| Formula | Case | Method | Remark | Result |
|---|---|---|---|---|
| amorphous Si₃N₄ surface with 4.3 NH₂ nm⁻² and 4.3 NH nm⁻² | reaction N-H* + HfCp(NMe2)3 → N-Hf(C5H5)(NMe2)2* + HNMe2 (HfCp(NMe2)3 = (cyclopentadienyl)tris(dimethylamido)hafnium) at a full inhibitor layer of acetylacetone (enol) (bound by Hacac + NH2* → C5H7O2* + NH3; 3.4 per nm²), less one molecule per cell,, 1.16 nm² cell | ωB97M-V//r2SCAN+rVV10 | not checked against measurements; its edge-sharing tetrahedra may be unusually reactive; one patch of a glass that a learned potential made; the slab has a lower form | reaction energy from the separated reactants to the separated products 0.37 eV |
| SiO₂ (amorphous, surface OH: 4.1 nm⁻²) | band of the antisymmetric deformation of CH3 bonded to N (mixed with the umbrella of CH3 bonded to N; 8 modes per cell) at the reacting site before the step O-H* + O-Hf(C5H5)(NMe2)2* → (O)2Hf(C5H5)(NMe2)* + HNMe2 (earlier: HfCp(NMe2)3 binds at O-H and loses NMe2 as HNMe2), 1.5 nm² cell | rev-vdW-DF2 | such values missed their lab check in r2SCAN+rVV10; one small patch, and a learned potential made the glass | intensity-weighted average harmonic wavenumber 1434 cm⁻¹ |
| clean Co(0001) | O atom (bonded to 3 Co of the surface) of reacted N2O (split into N2 (on Co) and O (on Co)), coverage 1.19 per nm² | RPBE ΔSCF on r2SCAN+rVV10 geometries | other products may be lower | binding energy Eb of the oxygen 1s level with respect to the Fermi energy after calibration to one experimental line 529.49 eV |
| InGaZnO₄ in a low-density amorphous state at 5.53 g/cm³ | O atom (bonded to 1 In, 1 Ga and 2 Zn; 3.87 Å from the defect) at interstitial H (charge -1; as H on metal; nearest metals Zn at 1.8 Å, In at 1.9 Å, Zn at 2.5 Å, Ga at 2.8 Å and In at 3.1 Å) | r2SCAN | not checked against measurements; a learned potential made the glass; usually not the lowest form at this charge; without the cell's charged background, about 0.2 eV higher per unit of positive charge; with the core hole its sign may differ | O 1s XPS binding energy shift (initial-state approximation) referenced to the mean of all O sites in the defect-free film 0.19 eV; defect-induced initial-state shift in the O 1s binding energy of the same atom 0.04 eV |
| C₂H + F⁺ + 2e⁻ channel in the electron ionization of gas-phase C₂HF | parent molecule: fluoroacetylene | r2SCAN-D4//ωB97X-D3(BJ) | - | thermochemical onset at 0 K 23.07 eV |
| gas-phase reaction Al(OtBu)3 + NH3 → Al(NH2)(OtBu)2 + tBuOH | - | transition-state theory on ωB97M(2)//PBE0-D3(BJ) | not checked against measurements; the saddle lies below the separated products; the reactants first form a complex; the barrier from the reactants' complex may be much higher | lg(k′/s⁻¹) at 200 °C and 100 Pa coreactant partial pressure, pseudo-first-order 3.8; lg(k′/s⁻¹) at 300 °C and 100 Pa coreactant partial pressure, pseudo-first-order 4.8; lg(k′/s⁻¹) at 400 °C and 100 Pa coreactant partial pressure, pseudo-first-order 4.5 |
| grain boundary diffusion of Te along the Σ5 (310)[001] symmetric tilt grain boundary in fcc Ag | - | RPBE | the same calculation in r2SCAN missed its lab check | Em(Te_Ag–V_Ag) along [001] 0.56 eV; Em(Te_Ag–V_Ag) along [13̄0] 0.63 eV; migration energy of the Te interstitial or interstitialcy along [001] 0.44 eV; migration energy of the Te interstitial or interstitialcy along [13̄0] 0.56 eV |
| oxygen vacancy in TiN(001)/amorphous Ta₂O₅/TiN(001) capacitor stack with 5.2 nm⁻² of additional oxygen | 8.4 Å from the electrode's outer plane at interface 2, in the amorphous Ta2O5, at a site bonded to 3 Ta, 8.6×10¹³ per cm² | LAK | one site in one model | charge state adopted at the electrode's Fermi energy 2 e; number of electrons transferred from the defect to the electrode (Bader) 0.59 |